Relaxed structures from a DFT study of Ag on Zr's site in HfZrO4 (P21)

They can include metastable forms and reference structures, such as a clean host or a free molecule. Learned potentials proposed many of the starting structures, and made any amorphous part.

A periodic cell (AgHf16O64Zr15, net moment 1 μB), relaxed in HSE06 with forces of up to 0.19 eV/Å left:
96
Lattice="-0.0046 0 10.5321 10.0993 0 5.2652 -0.0023 10.1551 5.266" pbc="T T T"
O 2.154 0.29 1.927
Ag 1.319 2.342 2.362
O 2.849 3.186 3.319
O 0.265 1.356 3.836
O 0.178 6.4 3.847
O 5.294 1.265 3.89
O 0.04 3.943 4.172
O 2.908 0.692 4.549
O 2.846 5.81 4.547
O 7.961 0.721 4.596
Hf 3.848 2.514 5.112
Hf 1.198 0.028 5.437
Hf 1.148 5.099 5.431
Hf 6.258 0.005 5.465
O 7.164 3.234 5.937
O 2.181 8.341 5.943
O 2.179 3.284 5.976
O 4.86 1.264 6.493
O 10.019 1.333 6.494
O 4.861 6.339 6.46
O 4.835 3.809 6.69
O 2.188 0.735 7.189
O 7.25 0.734 7.2
O 2.156 5.818 7.205
O 7.212 5.773 7.176
Zr 1.173 2.572 7.732
Zr 6.219 2.562 7.729
Zr 6.262 7.569 7.732
Zr 1.185 7.664 7.723
Zr 3.875 -0.001 8.07
Zr 8.954 0.047 8.067
Zr 3.837 5.088 8.076
Zr 8.952 5.056 8.061
Zr 3.99 10.096 8.133
O 7.897 3.254 8.6
O 2.921 8.264 8.608
O 7.918 8.371 8.595
O 2.865 3.257 8.654
O 0.169 1.296 9.108
O 5.24 1.274 9.149
O 5.206 6.343 9.114
O 0.179 6.385 9.124
O 0.196 3.832 9.289
O 5.232 3.809 9.326
O 0.204 8.936 9.307
O 5.255 8.875 9.35
O 2.856 0.737 9.836
O 7.962 0.724 9.831
O 7.863 5.869 9.803
O 2.849 5.765 9.863
Hf 8.905 7.625 10.346
Hf 3.895 2.529 10.365
Hf 8.93 2.588 10.362
Hf 3.859 7.585 10.379
Hf 1.105 5.082 10.732
Hf 6.223 5.087 10.692
O 7.229 3.29 11.247
O 7.226 8.345 11.242
O 2.192 8.369 11.235
O 2.145 3.207 11.286
O 9.925 1.303 11.725
O 4.854 6.339 11.748
O 9.898 6.381 11.743
O 4.834 1.252 11.779
O 4.847 3.804 11.934
O 9.89 8.923 11.901
O 9.908 3.831 11.986
O 4.876 8.884 11.965
O 7.216 0.755 12.456
O 2.148 5.807 12.453
O 7.216 5.803 12.451
Zr 6.213 2.568 13.004
Zr 1.166 7.644 12.985
Zr 6.242 7.619 13.007
Zr 8.907 0.032 13.314
Zr 3.821 5.074 13.313
Zr 8.919 5.117 13.331
O 7.892 3.299 13.896
O 2.872 8.349 13.877
O 7.94 8.366 13.862
O 5.206 6.342 14.369
O 5.151 3.805 14.583
O 0.175 8.905 14.55
O 5.244 8.888 14.603
O 7.889 5.846 15.087
Hf 8.919 2.601 15.629
Hf 3.889 7.598 15.617
Hf 8.93 7.651 15.614
Hf 1.145 10.137 15.881
Hf 6.211 5.063 15.96
Hf 6.245 10.153 15.974
O 7.253 8.367 16.508
O 9.917 6.422 17.008
O 9.735 3.927 17.059
O 4.902 8.864 17.223
O 9.922 8.935 17.194

A periodic cell (AgHf16O64Zr15, charge -1), relaxed in HSE06 with forces of up to 0.14 eV/Å left:
96
Lattice="-0.0046 0 10.5321 10.0993 0 5.2652 -0.0023 10.1551 5.266" pbc="T T T"
O 2.13 0.076 1.957
Ag 1.323 2.381 2.372
O 2.878 3.191 3.319
O 5.272 1.276 3.888
O 0.257 1.375 3.868
O 0.186 6.415 3.851
O 0.033 3.97 4.182
O 2.878 5.754 4.547
O 2.904 0.69 4.566
O 7.953 0.728 4.594
Hf 3.853 2.523 5.106
Hf 6.241 0.012 5.443
Hf 1.186 0.051 5.439
Hf 1.155 5.126 5.443
O 2.086 8.129 5.824
O 7.158 3.228 5.935
O 2.166 3.267 5.967
O 4.855 1.265 6.499
O 10.026 1.351 6.51
O 4.861 6.334 6.465
O 4.836 3.812 6.69
O 2.173 0.724 7.208
O 7.246 0.731 7.195
O 2.144 5.776 7.229
O 7.207 5.779 7.183
Zr 1.174 2.582 7.739
Zr 6.224 2.56 7.726
Zr 6.248 7.59 7.732
Zr 1.216 7.707 7.689
Zr 3.876 0.005 8.072
Zr 8.965 0.081 8.069
Zr 3.835 5.091 8.085
Zr 8.952 5.071 8.062
Zr 3.89 10.074 8.093
O 2.881 3.236 8.642
O 7.907 3.255 8.595
O 2.963 8.161 8.599
O 7.92 8.373 8.591
O 0.174 1.316 9.13
O 5.241 1.277 9.147
O 5.225 6.341 9.122
O 0.193 6.413 9.128
O 0.211 3.849 9.283
O 5.243 3.811 9.328
O 5.242 8.878 9.339
O 0.209 8.959 9.295
O 7.954 0.731 9.833
O 7.875 5.869 9.811
O 2.872 0.723 9.863
O 2.878 5.733 9.886
Hf 8.911 7.644 10.346
Hf 3.894 2.544 10.368
Hf 8.934 2.598 10.367
Hf 3.866 7.582 10.387
Hf 6.238 0.002 10.709
Hf 1.111 5.104 10.732
Hf 6.235 5.088 10.698
O 7.229 3.287 11.248
O 7.209 8.337 11.227
O 2.182 8.37 11.216
O 2.155 3.243 11.278
O 9.913 1.318 11.749
O 4.822 1.257 11.774
O 4.862 6.337 11.752
O 9.886 6.391 11.756
O 4.858 3.8 11.938
O 9.848 8.934 11.888
O 9.909 3.845 11.987
O 4.875 8.891 11.958
O 7.21 0.746 12.46
O 2.147 5.821 12.463
O 7.221 5.806 12.459
Zr 6.215 2.557 13.021
Zr 6.252 7.63 13.005
Zr 1.165 7.667 12.987
Zr 8.916 0.049 13.335
Zr 3.824 5.068 13.313
Zr 8.936 5.138 13.334
O 2.897 8.338 13.845
O 7.903 3.301 13.895
O 7.943 8.375 13.859
O 5.215 6.346 14.368
O 0.179 8.927 14.543
O 5.172 3.813 14.583
O 5.247 8.893 14.591
O 7.899 5.857 15.09
Hf 8.93 2.606 15.628
Hf 3.875 7.577 15.604
Hf 8.936 7.67 15.606
Hf 1.185 10.109 15.948
Hf 6.223 5.066 15.963
O 7.243 8.366 16.504
O 9.705 3.965 17.03
O 9.919 6.446 17.016
O 4.873 8.856 17.194
O 9.916 8.954 17.186

A periodic cell (AgHf16O64Zr15, charge -2, net moment 1 μB), relaxed in HSE06 with forces of up to 0.14 eV/Å left:
96
Lattice="-0.0046 0 10.5321 10.0993 0 5.2652 -0.0023 10.1551 5.266" pbc="T T T"
O 2.11 0.109 1.966
Ag 1.329 2.421 2.406
O 2.975 3.264 3.365
O 0.194 6.408 3.844
O 0.177 1.304 3.936
O 5.26 1.284 3.888
O 0.033 3.955 4.184
O 2.891 0.706 4.567
O 7.919 0.725 4.567
O 2.883 5.772 4.559
Hf 3.869 2.551 5.086
Hf 6.229 0.015 5.447
Hf 1.159 0.061 5.425
Hf 1.162 5.109 5.437
O 2.09 8.142 5.838
O 7.179 3.226 5.949
O 2.165 3.262 5.962
O 4.849 1.269 6.501
O 9.922 1.272 6.469
O 4.866 6.341 6.466
O 4.852 3.819 6.68
O 2.158 0.716 7.204
O 7.223 0.716 7.199
O 2.151 5.772 7.222
O 7.22 5.786 7.193
Zr 6.224 2.55 7.729
Zr 1.179 2.576 7.742
Zr 6.244 7.6 7.731
Zr 1.212 7.693 7.693
Zr 3.862 0.017 8.073
Zr 8.965 0.075 8.07
Zr 3.847 5.093 8.076
Zr 8.961 5.06 8.059
Zr 3.869 10.095 8.095
O 2.909 3.232 8.59
O 7.904 3.25 8.595
O 2.959 8.182 8.596
O 7.921 8.361 8.59
O 0.171 1.31 9.13
O 5.226 1.275 9.141
O 5.235 6.347 9.116
O 0.19 6.397 9.117
O 0.224 3.84 9.285
O 5.245 3.819 9.327
O 0.206 8.925 9.296
O 5.236 8.887 9.336
O 7.899 0.729 9.829
O 7.886 5.859 9.816
O 2.848 0.741 9.866
O 2.88 5.769 9.855
Hf 8.912 7.631 10.349
Hf 3.876 2.564 10.374
Hf 8.935 2.571 10.361
Hf 3.864 7.59 10.383
Hf 6.214 0.006 10.708
Hf 1.147 5.09 10.733
Hf 6.241 5.085 10.701
O 2.224 3.344 11.205
O 7.208 8.337 11.221
O 2.178 8.374 11.21
O 7.239 3.283 11.251
O 4.879 6.346 11.736
O 9.894 6.368 11.746
O 4.809 1.266 11.775
O 9.892 1.313 11.779
O 4.891 3.812 11.945
O 9.85 8.89 11.904
O 9.92 3.834 11.985
O 4.865 8.895 11.96
O 7.195 0.732 12.459
O 7.231 5.805 12.463
O 2.171 5.854 12.458
Zr 6.227 2.561 13.025
Zr 6.244 7.63 13
Zr 1.166 7.671 12.978
Zr 8.907 0.05 13.339
Zr 3.831 5.053 13.327
Zr 8.944 5.116 13.331
O 7.931 3.279 13.887
O 2.888 8.35 13.851
O 7.934 8.359 13.861
O 5.22 6.356 14.372
O 5.264 3.825 14.59
O 0.169 8.926 14.552
O 5.236 8.896 14.589
O 7.912 5.84 15.094
Hf 8.947 2.585 15.646
Hf 3.869 7.586 15.606
Hf 8.932 7.655 15.606
Hf 6.237 5.071 15.971
Hf 1.152 10.126 15.968
O 7.232 8.354 16.497
O 9.727 3.954 17.038
O 9.925 6.437 17.015
O 4.859 8.863 17.198
O 9.905 8.949 17.182

A periodic cell (AgHf16O64Zr15, charge -3), relaxed in HSE06:
96
Lattice="-0.0046 0 10.5321 10.0993 0 5.2652 -0.0023 10.1551 5.266" pbc="T T T"
O 2.131 0.244 1.938
Ag 1.277 2.511 2.475
O 3.091 3.337 3.406
O 0.2 6.391 3.836
O 5.247 1.29 3.882
O 0.091 1.207 4.003
O 0.013 3.938 4.202
O 7.875 0.726 4.532
O 2.881 0.716 4.579
O 2.875 5.801 4.565
Hf 3.887 2.565 5.075
Hf 6.217 0.014 5.448
Hf 1.142 0.051 5.424
Hf 1.168 5.085 5.432
O 2.166 3.254 5.95
O 2.112 8.178 5.877
O 7.196 3.218 5.963
O 9.783 1.161 6.413
O 4.846 1.267 6.501
O 4.867 6.347 6.467
O 4.865 3.824 6.668
O 2.147 0.709 7.202
O 7.193 0.695 7.206
O 2.16 5.763 7.21
O 7.23 5.787 7.203
Zr 6.223 2.533 7.727
Zr 1.187 2.564 7.75
Zr 1.201 7.644 7.71
Zr 6.237 7.611 7.732
Zr 3.851 0.025 8.074
Zr 8.956 0.045 8.068
Zr 8.966 5.046 8.055
Zr 3.862 5.09 8.067
Zr 3.846 10.133 8.09
O 2.937 3.229 8.54
O 7.902 3.242 8.595
O 2.93 8.242 8.591
O 7.921 8.347 8.59
O 0.174 1.3 9.137
O 5.216 1.27 9.129
O 0.173 6.367 9.105
O 5.238 6.35 9.104
O 0.246 3.824 9.288
O 5.249 3.826 9.327
O 0.209 8.876 9.303
O 5.238 8.888 9.334
O 7.837 0.736 9.818
O 2.829 0.762 9.849
O 2.86 5.838 9.802
O 7.891 5.854 9.815
Hf 8.927 2.535 10.367
Hf 3.877 2.566 10.371
Hf 3.862 7.605 10.368
Hf 8.92 7.615 10.351
Hf 6.193 0.006 10.71
Hf 1.173 5.083 10.73
Hf 6.245 5.084 10.702
O 2.322 3.466 11.117
O 7.224 8.346 11.223
O 2.179 8.374 11.214
O 7.256 3.29 11.258
O 9.9 6.335 11.73
O 4.899 6.361 11.708
O 4.82 1.279 11.77
O 9.88 1.306 11.808
O 9.877 8.838 11.937
O 4.933 3.825 11.953
O 9.939 3.818 11.993
O 4.857 8.894 11.961
O 2.196 5.888 12.448
O 7.195 0.716 12.452
O 7.242 5.811 12.465
Zr 6.24 2.56 13.03
Zr 6.233 7.63 12.996
Zr 1.166 7.671 12.975
Zr 8.904 0.047 13.349
Zr 3.846 5.053 13.332
Zr 8.944 5.085 13.328
O 7.966 3.252 13.875
O 7.921 8.341 13.87
O 2.874 8.363 13.864
O 5.228 6.364 14.375
O 5.366 3.831 14.591
O 0.159 8.917 14.57
O 5.225 8.899 14.589
O 7.919 5.819 15.099
Hf 3.864 7.596 15.609
Hf 8.928 7.633 15.611
Hf 8.959 2.564 15.656
Hf 6.247 5.075 15.98
Hf 1.135 10.143 15.997
O 7.223 8.34 16.493
O 9.736 3.939 17.033
O 9.927 6.429 17.019
O 4.849 8.871 17.207
O 9.893 8.94 17.185

A periodic cell (AgHf16O64Zr15, charge +1), relaxed in DD-RSH-CAM with forces of up to 0.27 eV/Å left:
96
Lattice="-0.0046 0 10.5321 10.0993 0 5.2652 -0.0023 10.1551 5.266" pbc="T T T"
Ag 1.332 2.357 2.385
O 2.798 3.241 3.371
O 0.255 1.336 3.819
O 0.164 6.397 3.842
O 5.29 1.25 3.9
O 0.006 3.945 4.206
O 2.856 0.696 4.431
O 2.824 5.881 4.545
O 7.961 0.718 4.593
Hf 3.838 2.494 5.119
Hf 1.19 0.024 5.448
Hf 1.153 5.094 5.436
Hf 6.271 0.004 5.481
O 7.154 3.217 5.964
O 2.201 3.319 6.003
O 2.277 8.575 6.078
O 4.906 6.302 6.439
O 4.86 1.242 6.487
O 10.088 1.35 6.484
O 4.841 3.79 6.724
O 2.256 9.753 6.913
O 2.221 0.781 7.144
O 7.273 0.753 7.192
O 7.245 5.778 7.164
O 2.194 5.904 7.177
Zr 1.178 2.578 7.727
Zr 6.287 7.515 7.747
Zr 6.203 2.544 7.754
Zr 1.145 7.65 7.803
Zr 8.947 0.034 8.066
Zr 8.953 5.034 8.078
Zr 3.82 5.077 8.08
Zr 4.037 10 8.183
O 7.865 3.276 8.623
O 7.9 8.381 8.607
O 2.833 3.293 8.673
O 2.926 8.191 8.671
O 5.196 1.246 9.15
O 0.119 1.3 9.057
O 5.191 6.318 9.102
O 0.164 6.373 9.117
O 0.18 3.819 9.307
O 0.203 8.922 9.325
O 5.213 3.788 9.352
O 5.245 8.859 9.379
O 7.935 0.734 9.818
O 2.777 0.8 9.817
O 7.835 5.892 9.79
O 2.832 5.747 9.873
Hf 3.877 2.52 10.37
Hf 8.911 2.569 10.366
Hf 3.845 7.537 10.412
Hf 8.893 7.61 10.354
Hf 1.036 0.061 10.502
Hf 1.1 5.058 10.746
Hf 6.226 5.059 10.692
O 2.156 3.221 11.34
O 7.237 3.292 11.28
O 2.226 8.403 11.288
O 7.236 8.36 11.259
O 9.929 1.301 11.708
O 4.882 6.307 11.748
O 9.928 6.391 11.741
O 4.792 1.216 11.794
O 9.9 8.923 11.893
O 4.846 3.779 11.967
O 9.924 3.834 12.01
O 4.89 8.865 12.007
O 2.173 5.835 12.448
O 7.248 5.821 12.434
O 7.201 0.772 12.45
Zr 6.198 2.552 13.019
Zr 1.172 7.631 12.992
Zr 6.273 7.605 12.996
Zr 8.865 0.007 13.284
Zr 3.806 5.052 13.316
Zr 8.908 5.097 13.333
Zr 3.856 10.134 13.335
O 7.852 3.329 13.929
O 7.948 8.376 13.872
O 2.833 8.391 13.974
O 5.202 6.335 14.359
O 0.148 8.895 14.546
O 5.12 3.795 14.61
O 5.265 8.87 14.611
O 7.876 5.859 15.082
Hf 8.891 2.605 15.636
Hf 4.001 7.551 15.588
Hf 8.915 7.633 15.632
Hf 6.234 5.014 15.967
Hf 6.244 10.144 15.985
O 7.281 8.392 16.532
O 9.949 6.426 17
O 9.7 3.937 17.057
O 4.931 8.809 17.235
O 9.938 8.933 17.209

A periodic cell (AgHf16O64Zr15, charge -1), relaxed in DD-RSH-CAM with forces of up to 0.13 eV/Å left:
96
Lattice="-0.0046 0 10.5321 10.0993 0 5.2652 -0.0023 10.1551 5.266" pbc="T T T"
O 2.178 0.127 1.927
Ag 1.325 2.378 2.371
O 2.833 3.211 3.338
O 0.247 1.375 3.848
O 0.167 6.408 3.826
O 5.262 1.27 3.868
O 0.001 3.975 4.205
O 2.859 5.77 4.531
O 2.894 0.698 4.558
O 7.933 0.749 4.579
Hf 3.842 2.503 5.104
Hf 1.194 0.041 5.437
Hf 1.158 5.105 5.442
O 2.103 8.142 5.846
O 7.173 3.248 5.95
O 2.183 3.286 5.987
O 4.875 6.328 6.441
O 4.875 1.258 6.478
O 10.05 1.351 6.496
O 4.852 3.802 6.71
O 2.198 0.75 7.192
O 7.275 0.757 7.178
O 2.162 5.792 7.216
O 7.227 5.803 7.167
Zr 6.226 2.547 7.728
Zr 1.176 2.563 7.746
Zr 6.253 7.575 7.736
Zr 1.212 7.683 7.691
Zr 8.972 0.07 8.066
Zr 3.834 5.074 8.08
Zr 8.942 5.061 8.062
Zr 3.895 10.067 8.094
O 7.88 3.282 8.61
O 2.936 8.188 8.612
O 7.899 8.395 8.607
O 2.863 3.256 8.658
O 0.159 1.306 9.112
O 5.225 1.269 9.123
O 5.203 6.332 9.095
O 0.17 6.399 9.104
O 0.196 3.839 9.302
O 0.197 8.952 9.31
O 5.223 3.8 9.35
O 5.227 8.867 9.363
O 2.858 0.743 9.84
O 7.938 0.752 9.814
O 7.847 5.895 9.796
O 2.859 5.748 9.868
Hf 8.91 7.631 10.348
Hf 3.889 2.524 10.374
Hf 8.927 2.585 10.372
Hf 3.859 7.57 10.385
Hf 1.113 5.09 10.733
Hf 6.235 5.078 10.696
Hf 6.243 10.153 10.707
O 2.2 8.387 11.232
O 7.232 8.359 11.244
O 2.164 3.246 11.309
O 7.247 3.311 11.264
O 9.932 1.312 11.73
O 4.878 6.329 11.73
O 9.9 6.373 11.735
O 4.851 1.248 11.75
O 9.875 8.922 11.911
O 4.867 3.79 11.961
O 9.928 3.833 12.011
O 4.892 8.882 11.983
O 7.235 0.768 12.447
O 2.166 5.839 12.446
O 7.241 5.829 12.444
Zr 6.219 2.542 13.021
Zr 6.253 7.619 13.006
Zr 1.165 7.656 12.989
Zr 8.916 0.036 13.335
Zr 3.817 5.055 13.309
Zr 8.928 5.119 13.329
Zr 3.872 10.145 13.331
O 7.882 3.323 13.914
O 2.872 8.363 13.862
O 7.924 8.401 13.872
O 5.196 6.337 14.342
O 5.152 3.807 14.602
O 0.163 8.917 14.566
O 5.232 8.886 14.612
O 7.88 5.876 15.075
Hf 8.93 2.596 15.634
Hf 3.874 7.564 15.6
Hf 8.931 7.66 15.604
Hf 6.223 5.056 15.96
Hf 1.203 10.098 15.955
Hf 6.242 10.145 15.973
O 7.265 8.385 16.519
O 9.71 3.962 17.046
O 9.94 6.445 16.989
O 4.894 8.847 17.221
O 9.932 8.948 17.207

A periodic cell (AgHf16O64Zr15, charge -2, net moment 1 μB), relaxed in DD-RSH-CAM:
96
Lattice="-0.0046 0 10.5321 10.0993 0 5.2652 -0.0023 10.1551 5.266" pbc="T T T"
O 2.181 0.215 1.915
Ag 1.321 2.433 2.412
O 2.946 3.296 3.396
O 0.172 6.396 3.818
O 0.162 1.288 3.928
O 5.248 1.278 3.864
O 0.009 3.946 4.203
O 2.861 5.795 4.543
O 2.878 0.718 4.558
O 7.899 0.744 4.552
Hf 3.861 2.535 5.086
Hf 1.163 0.048 5.426
Hf 6.235 0.003 5.445
Hf 1.169 5.084 5.438
O 2.113 8.168 5.872
O 7.192 3.243 5.964
O 2.179 3.274 5.979
O 4.879 6.334 6.444
O 4.867 1.259 6.481
O 9.925 1.258 6.457
O 4.865 3.809 6.701
O 2.179 0.741 7.189
O 7.245 0.739 7.186
O 2.166 5.785 7.211
O 7.239 5.806 7.181
Zr 6.226 2.534 7.731
Zr 6.248 7.588 7.735
Zr 1.203 7.654 7.7
Zr 1.183 2.56 7.753
Zr 3.86 0.004 8.065
Zr 8.966 0.06 8.065
Zr 8.951 5.046 8.061
Zr 3.846 5.079 8.071
Zr 3.877 10.096 8.09
O 2.889 3.257 8.608
O 7.883 3.272 8.609
O 2.922 8.223 8.603
O 7.901 8.379 8.602
O 0.157 1.298 9.114
O 5.213 1.266 9.116
O 5.212 6.34 9.086
O 0.163 6.378 9.091
O 0.214 3.825 9.305
O 5.226 3.811 9.349
O 0.196 8.912 9.309
O 5.223 8.879 9.36
O 2.833 0.762 9.833
O 7.88 0.75 9.812
O 2.856 5.789 9.836
O 7.861 5.881 9.799
Hf 8.914 7.621 10.349
Hf 3.871 2.545 10.376
Hf 8.924 2.551 10.37
Hf 3.856 7.583 10.375
Hf 1.148 5.075 10.732
Hf 6.24 5.077 10.697
O 2.239 3.353 11.229
O 2.197 8.388 11.228
O 7.236 8.361 11.239
O 7.258 3.307 11.268
O 4.844 1.261 11.748
O 4.899 6.347 11.707
O 9.904 6.348 11.72
O 9.907 1.305 11.769
O 9.882 8.877 11.932
O 4.903 3.806 11.97
O 9.94 3.822 12.009
O 4.883 8.886 11.985
O 7.22 0.751 12.447
O 7.247 5.827 12.45
O 2.189 5.867 12.444
Zr 6.233 2.548 13.027
Zr 6.247 7.619 13.003
Zr 1.165 7.658 12.982
Zr 8.907 0.035 13.339
Zr 3.825 5.043 13.323
Zr 8.932 5.097 13.326
O 7.916 3.298 13.897
O 2.862 8.373 13.868
O 7.918 8.378 13.874
O 5.202 6.347 14.347
O 5.25 3.817 14.605
O 0.153 8.915 14.572
O 5.22 8.889 14.61
O 7.891 5.852 15.082
Hf 3.867 7.574 15.605
Hf 8.926 7.639 15.606
Hf 8.942 2.572 15.652
Hf 6.238 5.057 15.969
Hf 1.171 10.12 15.974
Hf 6.219 10.148 15.971
O 7.252 8.37 16.51
O 9.947 6.434 16.99
O 9.734 3.942 17.055
O 4.88 8.856 17.225
O 9.919 8.941 17.202

A periodic cell (AgHf16O64Zr15, charge -3), relaxed in DD-RSH-CAM with forces of up to 0.12 eV/Å left:
96
Lattice="-0.0046 0 10.5321 10.0993 0 5.2652 -0.0023 10.1551 5.266" pbc="T T T"
O 2.166 0.281 1.91
Ag 1.272 2.498 2.487
O 3.07 3.368 3.437
O 0.18 6.382 3.811
O 5.23 1.284 3.859
O 0.064 1.185 3.996
O 7.857 0.75 4.518
O 2.854 5.824 4.547
O 2.864 0.733 4.564
Hf 3.882 2.553 5.077
Hf 1.145 0.04 5.424
Hf 6.223 0.002 5.444
Hf 1.174 5.069 5.43
O 2.127 8.193 5.895
O 7.212 3.236 5.979
O 2.181 3.271 5.967
O 9.792 1.141 6.395
O 4.884 6.339 6.444
O 4.864 1.259 6.479
O 4.881 3.815 6.69
O 2.167 0.733 7.187
O 7.212 0.717 7.192
O 2.18 5.781 7.193
O 7.251 5.81 7.187
Zr 6.227 2.517 7.729
Zr 1.204 7.623 7.713
Zr 6.243 7.598 7.735
Zr 1.19 2.55 7.756
Zr 3.846 0.012 8.067
Zr 8.95 0.027 8.064
Zr 8.958 5.034 8.052
Zr 3.859 5.077 8.062
Zr 3.847 10.121 8.089
O 2.916 3.253 8.555
O 7.879 3.265 8.607
O 2.906 8.268 8.604
O 7.9 8.37 8.605
O 0.157 1.291 9.118
O 5.197 1.263 9.104
O 5.218 6.343 9.078
O 0.153 6.354 9.081
O 0.234 3.812 9.307
O 5.234 3.819 9.346
O 0.195 8.862 9.321
O 5.221 8.879 9.357
O 10.088 3.938 9.486
O 2.813 0.784 9.829
O 7.813 0.758 9.8
O 2.841 5.854 9.783
O 7.87 5.875 9.801
Hf 8.916 2.519 10.371
Hf 3.875 2.554 10.368
Hf 3.853 7.594 10.367
Hf 8.917 7.603 10.354
Hf 1.18 5.07 10.724
Hf 6.25 5.072 10.701
O 2.353 3.488 11.139
O 2.196 8.394 11.229
O 7.244 8.366 11.238
O 7.274 3.311 11.275
O 4.842 1.276 11.749
O 9.916 6.324 11.709
O 4.919 6.359 11.684
O 9.896 1.299 11.792
O 4.952 3.82 11.979
O 9.959 3.811 12.016
O 9.899 8.826 11.96
O 4.875 8.887 11.985
O 7.217 0.74 12.439
O 2.216 5.907 12.432
O 7.262 5.833 12.452
Zr 6.248 2.549 13.036
Zr 6.238 7.619 12.997
Zr 1.169 7.657 12.977
Zr 8.901 0.035 13.349
Zr 3.843 5.043 13.329
Zr 8.939 5.069 13.322
O 7.949 3.276 13.892
O 2.852 8.386 13.877
O 7.901 8.361 13.884
O 5.211 6.359 14.35
O 5.35 3.819 14.611
O 0.141 8.906 14.589
O 5.207 8.893 14.61
O 7.903 5.835 15.085
Hf 3.858 7.585 15.61
Hf 8.923 7.62 15.612
Hf 8.957 2.552 15.662
Hf 6.253 5.06 15.978
Hf 1.146 10.128 15.996
Hf 6.195 10.15 15.975
O 7.241 8.36 16.508
O 9.748 3.935 17.047
O 9.949 6.425 16.994
O 4.869 8.863 17.231
O 9.91 8.934 17.208

A periodic cell (AgHf16O64Zr15, charge -1, net moment 2 μB), relaxed in DD-RSH-CAM with forces of up to 0.11 eV/Å left:
96
Lattice="-0.0046 0 10.5321 10.0993 0 5.2652 -0.0023 10.1551 5.266" pbc="T T T"
O 2.184 0.482 1.903
Ag 1.303 2.36 2.36
O 2.908 3.274 3.371
O 5.256 1.262 3.848
O 0.164 6.382 3.808
O 0.171 1.281 3.866
O 0.021 3.924 4.184
O 2.88 0.722 4.539
O 7.905 0.751 4.547
O 2.833 5.832 4.532
Hf 3.851 2.524 5.085
Hf 1.179 0.023 5.417
Hf 1.162 5.066 5.418
O 2.195 3.292 5.983
O 7.212 3.262 5.964
O 2.191 8.34 5.954
O 9.928 1.237 6.43
O 4.88 6.339 6.434
O 4.875 1.258 6.46
O 4.87 3.807 6.695
O 2.194 0.747 7.168
O 7.251 0.742 7.179
O 2.184 5.824 7.178
O 7.241 5.805 7.163
Zr 1.186 2.546 7.738
Zr 6.225 2.535 7.723
Zr 1.19 7.624 7.72
Zr 6.26 7.573 7.729
Zr 8.948 5.037 8.049
Zr 8.946 0.021 8.061
Zr 3.846 5.072 8.056
Zr 3.943 10.113 8.111
O 2.873 3.272 8.611
O 7.873 3.274 8.609
O 2.885 8.32 8.607
O 7.896 8.384 8.608
O 0.158 1.278 9.09
O 5.213 1.263 9.103
O 5.196 6.341 9.076
O 0.155 6.359 9.084
O 0.191 3.814 9.313
O 5.219 3.807 9.339
O 0.183 8.895 9.324
O 5.225 8.875 9.36
O 7.893 0.74 9.803
O 2.828 0.764 9.811
O 2.833 5.815 9.809
O 7.854 5.877 9.786
Hf 8.905 7.601 10.346
Hf 3.882 2.53 10.36
Hf 8.926 2.544 10.354
Hf 3.851 7.584 10.367
Hf 1.148 5.058 10.723
Hf 6.236 5.071 10.689
Hf 6.247 10.148 10.716
O 2.238 3.322 11.228
O 2.204 8.388 11.237
O 7.251 8.367 11.249
O 7.261 3.308 11.259
O 4.858 1.257 11.739
O 9.925 1.287 11.728
O 4.887 6.341 11.699
O 9.92 6.346 11.707
O 9.922 8.874 11.941
O 4.898 3.804 11.959
O 9.942 3.81 12.005
O 4.886 8.878 11.981
O 7.233 0.759 12.433
O 7.246 5.826 12.435
O 2.192 5.855 12.428
Zr 6.237 2.55 13.004
Zr 1.171 7.633 12.977
Zr 6.236 7.603 12.999
Zr 8.901 0.019 13.318
Zr 3.82 5.038 13.315
Zr 8.92 5.08 13.318
Zr 3.859 10.15 13.321
O 7.902 3.298 13.897
O 2.842 8.379 13.883
O 7.907 8.37 13.875
O 5.191 6.337 14.34
O 5.221 3.801 14.603
O 0.149 8.894 14.578
O 5.214 8.882 14.614
O 7.883 5.846 15.068
Hf 8.933 2.566 15.642
Hf 3.865 7.588 15.611
Hf 8.921 7.622 15.609
Hf 1.15 10.124 15.911
Hf 6.228 5.057 15.957
Hf 6.23 10.141 15.964
O 7.259 8.372 16.512
O 9.938 6.399 16.977
O 9.801 3.888 17.105
O 4.901 8.866 17.244
O 9.929 8.918 17.211
